Calculated properties

[PBEsol on HSE06 geometries] quartz-type germanium(IV) oxide, complex formed by substitutional Y on the Ge site and substitutional Y on the Ge site, charge -1, spin 1/2, about C1 symmetry, nucleus: Ge with 5 O at 1.78 to 1.93 Å, 1.81 Å from the atom with the most spin (remark: this charge is never the stable one): nuclear quadrupole coupling constant C_Q of ⁷³Ge = 34.1 MHz, spin-up minus spin-down electron count in the atom's Voronoi cell = -0.014 electrons